Calculated properties

At the CCSD(T)//ωB97X-D3(BJ) level, the gas-phase ligand exchange VOCl3 + BH3 → VH(O)Cl2 + BH2Cl (remark: not checked against measurements; its basis overbinds saddles with such heavy atoms, so the barrier is probably too low) shows an enthalpy change at 298 K from the separated reactants to the singlet activated complex of step 2 of 2 of -16.4 kJ mol⁻¹.

According to r2SCAN, an O atom (neighbours Ga at 1.83 Å (which has 4 O), Zn at 1.96 Å (4 O), In at 2.06 Å (5 O)) in amorphous InGaZnO4 of low density (5.53 g/cm³) (defect-free, quenched sample 4) (remark: not checked against measurements; a learned potential made the glass) has an initial-state ΔBE(O 1s) vs. the O mean in the defect-free film of -0.26 eV.

According to scalar-relativistic r2SCAN, an isolated pair of neutral Na and Zr atoms (lowest electronic state found) has a HOMO energy at 1.1 Å of -3.02 eV, a HOMO energy at 1.2 Å of -3.00 eV, a HOMO energy at 1.3 Å of -3.38 eV, a HOMO energy at 1.4 Å of -3.45 eV, a HOMO energy at 1.5 Å of -3.62 eV and a HOMO energy at 1.6 Å of -3.58 eV.

At the ωB97M-V/C-PCM//B3LYP-D4 level, the aqueous reaction H2O + Si(OSiH3)4 → SiH3(OH) + Si(OH)(OSiH3)3 (undissociated molecules at 1 mol/L in pure water, no explicit solvent) (remark: checked against only a few measurements) shows a Gibbs free energy of reaction at 25 °C of 8.5 kJ mol⁻¹.

According to scalar-relativistic CCSD(T), a single gas-phase pair of neutral Rb and Ba atoms (lowest electronic state found, relative to the separate atoms) (remark: not checked against measurements) has an interatomic potential at 1.6 Å of 38.09 eV, an interatomic potential at 1.8 Å of 20.88 eV, an interatomic potential at 2 Å of 11.83 eV, an interatomic potential at 2.2 Å of 6.832 eV, an interatomic potential at 2.4 Å of 4.115 eV and an interatomic potential at 2.6 Å of 2.639 eV.

According to HSE06 on r2SCAN+rVV10 geometries, wurtzite Al$_{0.83}$Sc$_{0.17}$N with charge-compensating vacancies on 4.17% of cation sites and 4.17% of N sites (stress-free, one quasi-random Al38Sc8N46 cell, uniform polarization reversal through the layered hexagonal structure) (remark: not checked against measurements) has a polarization switching barrier of 81.9 meV per formula unit.

At the r2SCAN-D4//ωB97X-D3(BJ) level, the gas-phase WOCl$_{4}$ + Al(C$_{2}$H$_{5}$)$_{3}$ ligand-exchange product complex before dissociation into WO(C$_{2}$H$_{5}$)Cl$_{3}$ and Al(C$_{2}$H$_{5}$)$_{2}$Cl (singlet) (remark: not checked against measurements) shows a relative enthalpy ΔH at 298 K (isolated reactants taken as zero) of -149.7 kJ mol⁻¹.

According to PBE0-D3(BJ)//ωB97X-D3(BJ), the gas-phase dissociative electron attachment e⁻ + AcOnBu → CH3CH2CH2CHOC(O)CH3 + H⁻ (parent molecule: butyl acetate) (remark: not checked against measurements) has a minimum energy thermochemically required for the reaction at 0 K of 3.36 eV.

At the r2SCAN level, Sc_Al-V_Al pair in AlSc (Pm$\bar{3}$m, cubic) (remark: not checked against measurements; uses lower magnetic states in which it wasn't relaxed) shows a migration volume of 4.8 Å^3, an attempt frequency from Vineyard theory of 63 THz and a magnitude of the unstable-mode frequency at the saddle point of 2.3 THz.

At the RPBE//r2SCAN+rVV10 level, the removal of one surface atom as AlH3(g) on RuAl(110) slab, initially bare, with H surface coverage of 12.0 atoms per square nanometre (1.00 nm² cell) (remark: not checked against measurements; an upper bound; r2SCAN+rVV10's magnetism here may be an artefact) shows a lowest-energy removal cost among the sites examined, any ligands taken off the surface of 5.46 eV.

At the ωB97X-D3(BJ) level, gaseous ZrCl2I (name: dichloroiodozirconium) shows a center–ligand internuclear distance R(Zr–Cl) of 2.326 angstrom, a distance between the zirconium and iodine atoms of 2.659 angstrom, a Cl-Zr-Cl bond angle of 120 ° and an angle between the Zr–Cl and Zr–I bonds of 120 °.

At the RPBE level, diffusion of the Co self-interstitial along the coincidence interface of B20 CoSi(001) with bcc Ta(110) (matched at 6:15 surface cells, rotated by 1°, Ta strained by 2.7% and -3.2%) (remark: the same calculation in r2SCAN missed its lab check; an idealized interface; a path might leave an antisite behind; not relaxed in its magnetic state; the interface was relaxed in a higher electronic state) shows a diffusion barrier along [100] of 2.52 eV, a diffusion barrier along [010] of 2.66 eV, an excess migration barrier over bulk for the easiest direction of 1.30 eV and a migration barrier in the easiest direction minus the bulk's, plus the segregation energy of -2.72 eV.

At the r2SCAN level, interstitial hydrogen in amorphous indium gallium zinc oxide (In:Ga:Zn = 4:2:3) (mean over sites) (remark: a learned potential made the glass; not checked against measurements; the RPA puts such levels lower in energy) shows a depth of the (+1/-1) level below the conduction band edge with only the hydride included in charge state -1 of -1.17 eV.

According to LAK on r2SCAN geometries, an In atom (bonded to 6 O; 3.75 Å from the defect) at an O vacancy holding one H (charge -1; as H on metal; the missing O was bonded to 3 In and 1 Zn; nearest metals Ga at 1.6 Å, In at 1.7 Å, In at 2.4 Å, Zn at 3.0 Å and In at 3.6 Å) in amorphous phase of In-Ga-Zn-O with 2:1:1 cation stoichiometry (remark: such values missed their lab check, which had only other elements; a learned potential made the glass; metals trap two of the electrons, and in HSE06 such forms are almost never as stable as charge +1; the sign means little, as η is near 1) has a ¹¹⁵In nuclear quadrupole coupling constant (C_Q) of 140 MHz.

According to B2GP-PLYP-D3(BJ)//ωB97X-D3(BJ), the gas-phase dissociative ionization e⁻ + SiMe2(vinyl) → SiMe2 + C2H3⁺ + 2 e⁻ (remark: not checked against measurements) has a minimum energy thermochemically required for the reaction at 0 K of 11.73 eV.

At the r2SCAN+rVV10 level, tetragonal (P42/nmc) Hf0.5Zr0.5O2 with Gd on 12.5% of the cation sites, Ce on 6.25% of the cation sites and compensating vacancies on 3.12% of the O sites (stress-free, one quasi-random Hf13Zr13Gd4Ce2O62 cell) (remark: not checked against measurements; the tetragonal cell is distorted, and is tetragonal only on average; nearer to cubic than to tetragonal) shows a polycrystalline bulk modulus in the Hill approximation of 212 GPa and a shear modulus G (VRH) of 86 GPa.

According to PBE0-D3(BJ), the gas-phase reaction SbH2(OSiMe3) → SbH + SiMe3(OH) (remark: not checked against measurements) has a reaction enthalpy at 298 K of 100.9 kJ mol⁻¹ and a reaction entropy ΔS$_{r}$ (298 K, 1 bar) of 142 J/(mol K).

According to B2GP-PLYP-D3(BJ)//ωB97X-D3(BJ), the gas-phase ion-pair formation e⁻ + ZnEtBr → ZnBr⁻ + C2H5⁺ + e⁻ (remark: not checked against measurements) has a minimum energy thermochemically required for the reaction at 0 K of 8.74 eV.

At the RPBE on rescaled rev-vdW-DF2 geometries level, F_Al in Al$_{3}$Sc(111) (Al/Sc-terminated, site depth 2.5 Å) (F relaxes off the site) (remark: the same calculation in rev-vdW-DF2 missed its lab check on pure metals) shows a F-for-Al substitutional energy with μ(F) = E(HF, gas) − ½E(H$_{2}$, gas) and μ(Al) = E(solid Al) per atom of 1.02 eV and a segregation energy E$_{seg}$ with respect to the same type of site at a depth of 4.9 Å (negative if this site is favoured) of -0.17 eV.

According to ωB97M-V//ωB97X-D3(BJ), gaseous BiI2 (name: bismuth diiodide) has a Bi 6p character of the vertically ionized orbital of 73 %, an I 5p character of the vertically ionized orbital of 25 % and an rms radius of the orbital vacated by ionization without geometry relaxation of 2.1 angstrom.

According to r2SCAN-D4//ωB97X-D3(BJ), the gas-phase dissociative ionization e⁻ + ZnMe2(PMe3) → ZnMe2 + PMe3⁺ + 2 e⁻ (remark: not checked against measurements) has a minimum energy thermochemically required for the reaction at 0 K of 7.85 eV.

At the harmonic transition-state theory on r2SCAN+rVV10//rev-vdW-DF2 level, the cleavage of adsorbed CH$_{3}$CC into adsorbed CH$_{2}$CC and one H adatom on the Si-terminated (021) face of TiSi$_{2}$ in the C49 structure (lattice constants ordered a < c < b) (remark: the same calculation in rev-vdW-DF2 missed its lab check on barriers) shows a log10 k$_{fwd}$ (s⁻¹) at 200 °C of 1.7, a log10 k$_{fwd}$ (s⁻¹) at 300 °C of 3.6, a log10 k$_{fwd}$ (s⁻¹) at 400 °C of 4.9 and a log10 of the reverse rate constant in s⁻¹ at 300 °C, per site at unit coverages of 3.3.

According to r2SCAN+rVV10//rev-vdW-DF2, the surface reaction Ni(CH$_{3}$CH(CH$_{3}$)NC(CH$_{3}$)NC(CH$_{3}$)CH$_{3}$)(ads) → Ni(ads) + CH$_{3}$CH(CH$_{3}$)NC(CH$_{3}$)NC(CH$_{3}$)CH$_{3}$(ads) on NiAl(110), Al/Ni-terminated (remark: this method puts whole depositions too far uphill) has a ΔE of reaction with adsorbates at infinite separation of 0.38 eV.

According to r2SCAN, an In atom (neighbours O at 2.10, 2.10, 2.11, 2.14 and 2.23 Å; nearest metal In at 3.09 Å) in amorphous In-Zn oxide (In:Zn = 2:1) (defect-free, quenched sample 2) (remark: not checked against measurements; a learned potential made the glass) has an initial-state ΔBE(In 1s) vs. the In mean in the defect-free film of -0.11 eV.